At the r²SCAN+rVV10 level, TiSi2(C54)(001), rearranged from the bare surface, at 30.6 adsorbed F per nm² (surface area of 1.57 nm² per cell) (remark: a rebuilt layer, which a real surface needn't reach; from a provisional projection) shows a bond-averaged F-Si ICOHP for added F atoms with Si coordination number 1 of -8.89 eV and an ICOBI-derived mean bond order of F–Si bonds formed by added F having 1 Si in the first coordination shell of 0.68.
At the r²SCAN+rVV10 level, the Si(111) surface, reconstructed (2×2) with adatoms and rest atoms and initially bare, after adsorbing 3.9 HF per square nanometre (surface area of 1.53 nm² per cell) (remark: a rebuilt layer, which a real surface needn't reach; from a provisional projection) shows a bond-averaged F-Si ICOHP for added F atoms with Si coordination number 1 of -8.23 eV and an ICOBI-derived mean bond order of F–Si bonds formed by added F having 1 Si in the first coordination shell of 0.67.